First-principles data

| Crystal | Space group | Theory | Energy of formation [eV/atom] | observed |
|---|---|---|---|---|
| CaMgO$_6$TaY | Pc, #7 | r²SCAN | -3.4 | - |
| Ag$_2$LiP$_3$S$_9$ | C2/m, #12 | r²SCAN+rVV10 | -0.4 | - |
| B$_2$O$_6$S | I-42m, #121 | r²SCAN+rVV10 | -1.9 | - |
| K$_2$O$_4$W | C2/m, #12 | r²SCAN | -2.4 | formation enthalpy -2.2362 eV/atom |
| Cs$_2$NiO$_2$ | I4/mmm, #139 | r²SCAN+rVV10 | -1.3 | - |
| AuIn$_2$PdRh | Amm2, #38 | r²SCAN+rVV10 | -0.4 | - |
| Cd2SiAs2Br2 | I-42d | r²SCAN+rVV10 | -0.5 | - |
| NaZn6TlGe8As16 | P1 | r²SCAN | -0.2 | - |
| RbNaLiTlF6 | P21 | r²SCAN | -2.6 | - |
| O$_{12}$Sc$_5$Tl$_3$ | Pm, #6 | r²SCAN | -2.6 | - |
| Ga$_2$Ta | I4/mmm, #139 | r²SCAN | 0.0 | - |
| alpha-quartz SiO2 | P3221 | PBEsol | -2.9 | formation enthalpy -910.7 kJ/mol (α-quartz, 298 K) |
| AlGa$_2$Ni$_3$ | P1, #1 | r²SCAN | -0.5 | - |
| AlCo$_6$Ti | Fm-3m, #225 | r²SCAN | -0.1 | - |
| Au$_4$Ge$_3$P$_5$ | Pc, #7 | r²SCAN | -0.2 | - |
| BaLiSb | P6$_3$/mmc, #194 | r²SCAN+rVV10 | -1.1 | - |